DFT results

Formula  Case  Method  Remark  Center of the conduction-band Sc d level relative to the valence band edge [eV]  Lower edge of the resonant Sc d level in the CB with respect to the VBM [eV]  Upper edge of the Sc d level in the conduction band relative to the VBM [eV]  Electron filling of the scandium d level resonant with the conduction band [%]  Weight on the Sc site of the Sc d level in the CB [%]
GaAs:Sc (F-43m, N_Sc = 6.9×10²⁰ cm⁻³, 3.12% of Ga sites)  periodic array of neutral dopants, at the undoped r2SCAN lattice, no spin-orbit coupling  r2SCAN  not checked against measurements  1.97  1.67  2.31  0.0  49